Calculated properties

Formula & Case & Functional & Remark & Result \\
\hline
β-silicon nitride & H_i–P_Si, charge -2 & r2SCAN & - & Bader charge of one N atom 3.7 Å from the defect center -2.31 e; Bader charge of one N atom 4.0 Å from the defect center -2.31 e \\
a-SiO2 (4.1 OH/nm²) & N atom (in C4H13N2Si; bonded to 2 C and Si; accepting an H bond from O) of the adsorbed product of the step O-H* + SiH(NMe2)3 → O-SiH(NMe2)2* + HNMe2, coverage 0.69 per nm² & r2SCAN on r2SCAN+rVV10 geometries & one small patch, and a learned potential made the glass; the surface is metastable, as it has a lower form; the product may have lower forms & initial-state Bader charge of N (no core hole) -1.49 e; final-state partial charge on N from Bader analysis, including the charge of the core hole -1.32 e; ΔN_Bader of the adsorbate (core-hole state minus ground state, overestimates charge transfer) 0.13 \\